Formula & Case & Method & Remark & IR intensity per cell from the dynamic dipole normal to the surface [km/mol] \\
\hline
hydroxylated α-cristobalite SiO$_2$(101) (single silanols, 4.9 OH/nm²) & band of the Hf-O stretch of OH bonded to Hf (mixed with the motion of the slab's own bonds; the highest in wavenumber of 3 such; one mode per cell) at the reacting site before the step Hf-O-H* + SiH(NMe2)3 → Hf-O-SiH(NMe2)2* + HNMe2 (earlier: HfCl4 binds at O-H and loses Cl as HCl, then H2O replaces the grafted group's Cl with OH, releasing HCl (three times)), 1.6 nm² surface cell & r2SCAN+rVV10 & not checked against measurements; less sure, as it couples to atoms that were held & 98 \\
β-Si$_3$N$_4$(0001) surface terminated with 6.0 NH$_2$ and 6.0 NH per nm² & band of the wag of NH2 bonded to Hf and Si (mixed with the Si-N stretch of NH2 bonded to Hf and Si; the 4th highest in wavenumber of 4 such; one mode per cell) at the reacting site after the step N-H* + HfI4 → N-HfI3* + HI, 1.5 nm² surface cell & rev-vdW-DF2 & not checked against measurements; the product may have lower forms; less sure, as it couples to atoms that were held & 1.3 \\